Calculated properties

DD-PBE0 on HSE06 geometries predicts that an Os-for-Ti substitution in antiferrodistortive SrTiO$_3$ (charge +2, spin 1, about C1 symmetry, nucleus: O with 1 Os at 1.96 Å, 1 Ti at 1.98 Å and 2 Sr at 2.74 to 2.75 Å, 1.96 Å from the atom with the most spin) (remark: some of the distortion may be the host's own) has an isotropic part of the ¹⁷O hyperfine tensor of -1.23 MHz, a ¹⁷O dipolar hyperfine coupling T (A∥ = a$_{iso}$ + 2T) of 4.45 MHz, an oxygen-17 quadrupole coupling constant (QCC) of -4.27 MHz and a site spin magnetisation (Voronoi-cell integration) of 0.114 electrons.
DD-PBE0 on HSE06 geometries gives a Si–Si defect pair (Si$_\text{Hf}$–Si$_\text{Hf}$) in monoclinic HfO$_2$ (charge +1, spin 1/2, about C1 symmetry, nucleus: O with 3 Hf at 2.02 to 2.17 Å, 4.8 Å from the atom with the most spin) an isotropic part of the ¹⁷O hyperfine tensor of -4.01 MHz, a ¹⁷O dipolar hyperfine coupling T (A∥ = a$_{iso}$ + 2T) of -3.64 MHz and a site spin magnetisation (Voronoi-cell integration) of 0.020 electrons.
r²SCAN on HSE06 geometries predicts that the Ni interstitial in alpha-Al$_2$O$_3$ (charge +1, spin 1/2, about Ci symmetry, nucleus: O with 4 Al at 1.88 to 2.05 Å and 1 Ni at 2.01 Å, 2.01 Å from the atom with the most spin, mean of 4 alike) (remark: in a test radical the isotropic part was over 25% off the all-electron value) has an isotropic part of the ¹⁷O hyperfine tensor of -32.6 MHz and a ¹⁷O dipolar hyperfine coupling T (A∥ = a$_{iso}$ + 2T) of -7.44 MHz.
HSE06 predicts that Ta on Hf's site next to Y on Zr's site in HfZrO4 (Pc) (polar orthorhombic phase, Hf and Zr in alternate (001) planes, charge +1, spin 1/2, about C1 symmetry, nucleus: O with 2 Hf at 2.09 to 2.13 Å, 1 Zr at 2.20 Å and 1 Y at 3.02 Å, 2.7 Å from the atom with the most spin) (remark: a lower, rearranged state exists) has an isotropic part of the ¹⁷O hyperfine tensor of -8.15 MHz, a ¹⁷O dipolar hyperfine coupling T (A∥ = a$_{iso}$ + 2T) of -8.53 MHz, an oxygen-17 quadrupole coupling constant (QCC) of 0.88 MHz, an asymmetry of the EFG tensor of 0.44, a site spin magnetisation (Voronoi-cell integration) of 0.048 electrons and a s contribution to the site's PAW-sphere spin magnetisation of 0.001 electrons.
HSE06 predicts that Sc on Zr's site next to Ti on Zr's site in monoclinic ZrO2 (P21/c) (charge 0, spin 1/2, about C1 symmetry, nucleus: O with 2 Zr at 2.05 to 2.07 Å and 1 Sc at 2.12 Å, 2.69 Å from the atom with the most spin) (remark: a lower, rearranged state exists) has an isotropic part of the ¹⁷O hyperfine tensor of -8.33 MHz, a ¹⁷O dipolar hyperfine coupling T (A∥ = a$_{iso}$ + 2T) of -9.00 MHz, an oxygen-17 quadrupole coupling constant (QCC) of 1.01 MHz, an asymmetry of the EFG tensor of 0.46, a site spin magnetisation (Voronoi-cell integration) of 0.051 electrons and a s contribution to the site's PAW-sphere spin magnetisation of 0.001 electrons.
r²SCAN on HSE06 geometries gives a Fe-for-Ti substitution in rutile (TiO$_2$) (charge -1, spin 5/2, about D2h symmetry, nucleus: O with 2 Ti at 1.90 to 1.91 Å and 1 Fe at 2.02 Å, 2.02 Å from the atom with the most spin, mean of 2 alike) (remark: in a test radical the isotropic part was over 25% off the all-electron value) an isotropic part of the ¹⁷O hyperfine tensor of -12.8 MHz and a ¹⁷O dipolar hyperfine coupling T (A∥ = a$_{iso}$ + 2T) of -1.60 MHz.
HSE06 predicts that a N–N defect pair (N$_\text{O}$–N$_\text{O}$) in rutile GeO$_2$ (charge +1, spin 1/2, about C1 symmetry, nucleus: O with 3 Ge at 1.87 to 1.92 Å, 2.46 Å from the atom with the most spin) (remark: this charge is never the stable one) has an isotropic part of the ¹⁷O hyperfine tensor of 1.21 MHz, a ¹⁷O dipolar hyperfine coupling T (A∥ = a$_{iso}$ + 2T) of -11.0 MHz, an oxygen-17 quadrupole coupling constant (QCC) of 7.19 MHz, an asymmetry of the EFG tensor of 0.13, a site spin magnetisation (Voronoi-cell integration) of 0.058 electrons and a N$_p$↑ − N$_p$↓ in the atom's PAW sphere of 0.051 electrons.
HSE06 predicts that a Ge–Si defect pair (Ge$_\text{La}$–Si$_\text{La}$) in hexagonal La$_2$O$_3$ (charge -1, spin 1/2, about C1 symmetry, nucleus: O with 1 Ge at 1.91 Å and 3 La at 2.42 to 2.50 Å, 1.91 Å from the atom with the most spin) (remark: this charge is never the stable one) has an isotropic part of the ¹⁷O hyperfine tensor of -4.52 MHz, a ¹⁷O dipolar hyperfine coupling T (A∥ = a$_{iso}$ + 2T) of -7.63 MHz, an oxygen-17 quadrupole coupling constant (QCC) of -3.06 MHz, an asymmetry of the EFG tensor of 0.23, a site spin magnetisation (Voronoi-cell integration) of 0.057 electrons and a s contribution to the site's PAW-sphere spin magnetisation of 0.001 electrons.
HSE06 gives an Ag-for-Si substitution in α-quartz SiO$_2$ (P3$_2$21, #154) (charge +1, spin 1, about C1 symmetry, nucleus: O with 1 Si at 1.63 Å and 1 Ag at 1.89 Å, 2.88 Å from the atom with the most spin) (remark: a lower, rearranged state exists; may be spin-contaminated) an isotropic part of the ¹⁷O hyperfine tensor of 4.20 MHz, a ¹⁷O dipolar hyperfine coupling T (A∥ = a$_{iso}$ + 2T) of 23.7 MHz, an oxygen-17 quadrupole coupling constant (QCC) of -9.10 MHz, an asymmetry of the EFG tensor of 0.57, a site spin magnetisation (Voronoi-cell integration) of -0.255 electrons and a s contribution to the site's PAW-sphere spin magnetisation of -0.003 electrons.
PBEsol on HSE06 geometries gives a Ca–vacancy defect pair (Ca$_\text{Y}$–V$_\text{O}$) in C-type Y$_2$O$_3$ (charge 0, spin 1/2, on the Y site with 6 O at a mean 2.28 Å, about C1 symmetry, nucleus: O with 4 Y at 2.26 to 2.33 Å, 2.3 Å from the atom with the most spin) an isotropic part of the ¹⁷O hyperfine tensor of -8.22 MHz, a ¹⁷O dipolar hyperfine coupling T (A∥ = a$_{iso}$ + 2T) of -1.38 MHz, an oxygen-17 quadrupole coupling constant (QCC) of -0.98 MHz and a site spin magnetisation (Voronoi-cell integration) of 0.032 electrons.
HSE06 predicts that a Cd-for-In substitution in bixbyite In$_2$O$_3$ (Ia$\bar{3}$, #206) (charge 0, spin 1/2, on the In site with 6 O at a mean 2.19 Å, about C2 symmetry, nucleus: O with 3 In at 2.15 to 2.20 Å and 1 Cd at 2.25 Å, 2.82 Å from the atom with the most spin, mean of 2 alike) has an isotropic part of the ¹⁷O hyperfine tensor of -18.8 MHz, a ¹⁷O dipolar hyperfine coupling T (A∥ = a$_{iso}$ + 2T) of -25.5 MHz, an oxygen-17 quadrupole coupling constant (QCC) of -0.81 MHz, an asymmetry of the EFG tensor of 0.78, a site spin magnetisation (Voronoi-cell integration) of 0.156 electrons and a s contribution to the site's PAW-sphere spin magnetisation of 0.004 electrons.
PBEsol on HSE06 geometries predicts that Al on Si's site next to Ti on Hf's site in HfSiO4 (I41/amd) (charge +2, spin 3/2, about C1 symmetry, nucleus: O with 1 Al at 1.79 Å and 1 Ti at 1.97 Å, 2.81 Å from the atom with the most spin) has an isotropic part of the ¹⁷O hyperfine tensor of -16.8 MHz, a ¹⁷O dipolar hyperfine coupling T (A∥ = a$_{iso}$ + 2T) of -24.2 MHz, an oxygen-17 quadrupole coupling constant (QCC) of -6.63 MHz and a site spin magnetisation (Voronoi-cell integration) of 0.628 electrons.
HSE06 predicts that a Ca–Si defect pair (Ca$_\text{Ga}$–Si$_\text{Ga}$) in β-Ga$_2$O$_3$ (C2/m, #12) (charge +1, spin 1/2, on the Ga site with 4 O at a mean 1.84 Å and the Ga site with 6 O at a mean 2.00 Å, about C1 symmetry, nucleus: O with 3 Ga at 1.86 to 1.97 Å, 2.71 Å from the atom with the most spin) has an isotropic part of the ¹⁷O hyperfine tensor of -10.9 MHz, a ¹⁷O dipolar hyperfine coupling T (A∥ = a$_{iso}$ + 2T) of -9.04 MHz, an oxygen-17 quadrupole coupling constant (QCC) of 6.87 MHz, an asymmetry of the EFG tensor of 0.03, a site spin magnetisation (Voronoi-cell integration) of 0.049 electrons and a s contribution to the site's PAW-sphere spin magnetisation of 0.002 electrons.
DD-PBE0 on HSE06 geometries predicts that a F–Ga defect pair (F$_\text{O}$–Ga$_\text{Mg}$) in MgO (charge +1, spin 1/2, about C4v symmetry, nucleus: O with 6 Mg at 2.07 to 2.14 Å, 3.67 Å from the atom with the most spin, mean of 4 alike) (remark: this charge is never the stable one) has an isotropic part of the ¹⁷O hyperfine tensor of -4.35 MHz, a ¹⁷O dipolar hyperfine coupling T (A∥ = a$_{iso}$ + 2T) of -0.52 MHz, an oxygen-17 quadrupole coupling constant (QCC) of -0.32 MHz and a site spin magnetisation (Voronoi-cell integration) of 0.003 electrons.